Calculated properties

B11 TiAu [P4/nmm], +1% biaxial strain in the (001) plane by DFT (r2SCAN) -> DOS near EF (about ±0.2 eV) 0.510 states/eV per atom, average vF 4.102 10⁵ m/s, elastic strain energy 1.675 meV/atom, half-trace of the in-plane stress tensor (compression negative) 1.761 GPa
In2Li3 [No. 166], +1% biaxial strain in the (0001) plane by PBEsol+D3(BJ) -> DOS near EF (about ±0.2 eV) 0.216 states/eV per atom
Si2CGe [No. 26], -1% biaxial strain in the (100) plane by DFT (r2SCAN) -> DOS near EF (about ±0.2 eV) 0.053 states/eV per atom, elastic strain energy 3.147 meV/atom, half-trace of the in-plane stress tensor (compression negative) -3.386 GPa
Cr2TiW2N5 [P3m1], +2% biaxial strain in the (0001) plane by DFT (PBEsol) -> DOS near EF (about ±0.2 eV) 0.578 states/eV per atom, spin polarisation near the Fermi level 31.21 %, elastic strain energy 13.67 meV/atom, half-trace of the in-plane stress tensor (compression negative) 12.94 GPa
InPtTi [No. 194] by DFT (r2SCAN) -> DOS near EF (about ±0.2 eV) 0.631 states/eV per atom
Ag2Te2Se [C2/m] by DFT-LDA -> DOS near EF (about ±0.2 eV) 0.549 states/eV per atom
TaSi3C2Ge2 [P-4m2] by vdW-DF2 (remark: doubtful) -> DOS near EF (about ±0.2 eV) 0.397 states/eV per atom
Nb2HfTi3GeSi2 [No. 38] by DFT (PBEsol) -> DOS near EF (about ±0.2 eV) 0.427 states/eV per atom
TiNi2Si6 [Immm] by DFT (PBEsol) -> DOS near EF (about ±0.2 eV) 0.432 states/eV per atom
Al3InN3Sb [No. 8] by DFT-LDA -> DOS near EF (about ±0.2 eV) 0.227 states/eV per atom
Hf3TaCu4 [P4/mmm] by TM -> DOS near EF (about ±0.2 eV) 1.187 states/eV per atom
CrHf4C2N3 [No. 107], on the lattice of Ti4CrC2N3 by DFT (r2SCAN) -> DOS near EF (about ±0.2 eV) 0.300 states/eV per atom, spin polarisation near the Fermi level 31.98 %, largest local spin magnetic moment μ_spin 1.959 μB
TaRhCo4 [F-43m] by hybrid DFT (HSE06) -> DOS near EF (about ±0.2 eV) 0.514 states/eV per atom, spin polarisation near the Fermi level -41.78 %, largest local spin magnetic moment μ_spin 2.083 μB
Pb2ZnBa [No. 139] by vdW-DF2 -> DOS near EF (about ±0.2 eV) 0.516 states/eV per atom
Pd6BBi2 [No. 225] by DFT-LDA -> DOS near EF (about ±0.2 eV) 0.540 states/eV per atom
TiTa2Si2C5 [No. 156], at 5 GPa by hybrid DFT (HSE06) -> DOS near EF (about ±0.2 eV) 0.188 states/eV per atom
PtMoTa2 [No. 123] by hybrid DFT (HSE06) -> DOS near EF (about ±0.2 eV) 0.711 states/eV per atom, average vF 4.428 10⁵ m/s
NbHf2Sb [No. 40], on the lattice of Ti2NbSb by DFT-LDA -> DOS near EF (about ±0.2 eV) 1.086 states/eV per atom
MoTiN2 [No. 166] by DFT (PBEsol) -> DOS near EF (about ±0.2 eV) 0.537 states/eV per atom, average vF 5.441 10⁵ m/s
AlGaFe [No. 47] by DFT (PBEsol) -> DOS near EF (about ±0.2 eV) 0.728 states/eV per atom, average vF 3.746 10⁵ m/s, largest local spin magnetic moment μ_spin 0.000 μB
PtPdLaGe2 [No. 119], on the lattice of CaPdPtGe2 by hybrid DFT (HSE06) -> DOS near EF (about ±0.2 eV) 0.419 states/eV per atom
Hf4AgIn3 [I4/mmm] by DFT (PBEsol) -> DOS near EF (about ±0.2 eV) 0.752 states/eV per atom
Mo2Lu2C3 [No. 12] by DFT (PBEsol) -> DOS near EF (about ±0.2 eV) 0.298 states/eV per atom
MnCoNbSi2 [I-4m2] by SOGGA (remark: not the ground state) -> DOS near EF (about ±0.2 eV) 0.874 states/eV per atom, spin polarisation near the Fermi level -53.57 %, largest local spin magnetic moment μ_spin 1.734 μB
Ga3InAs3Sb [No. 160] by r2SCAN-L -> DOS near EF (about ±0.2 eV) 0.061 states/eV per atom
Ga4N2PSb [R3m] by rev-vdW-DF2 -> DOS near EF (about ±0.2 eV) 0.188 states/eV per atom
B2 PdMn [No. 221], -2% biaxial strain in the (111) plane by DFT (r2SCAN) (remark: not the ground state) -> DOS near EF (about ±0.2 eV) 0.501 states/eV per atom, spin polarisation near the Fermi level -46.17 %, largest local spin magnetic moment μ_spin 4.122 μB, elastic strain energy 10.31 meV/atom, half-trace of the in-plane stress tensor (compression negative) -5.712 GPa [expt.: unstrained PdMn (P4/mmm): ordered moment 4.4 μB (for Mn, neutron diffraction)]
MgNi4Zn3 [P4/mmm] by r2SCAN+SOC -> DOS near EF (about ±0.2 eV) 0.270 states/eV per atom
δ′-NbN [No. 194], +1.12% shear strain between [0001] and [1-100] by LAK -> DOS near EF (about ±0.2 eV) 0.165 states/eV per atom, average vF 4.503 10⁵ m/s
Ta4CrMo [Amm2] by DFT (PBEsol) -> DOS near EF (about ±0.2 eV) 0.897 states/eV per atom
Sn2Pt5 [No. 123], +1% uniaxial strain along [110] by hybrid DFT (HSE06) -> DOS near EF (about ±0.2 eV) 0.161 states/eV per atom
Pt3Co2Rh2Ir [No. 69] by SOGGA -> DOS near EF (about ±0.2 eV) 1.206 states/eV per atom, spin polarisation near the Fermi level -25.27 %, largest local spin magnetic moment μ_spin 1.809 μB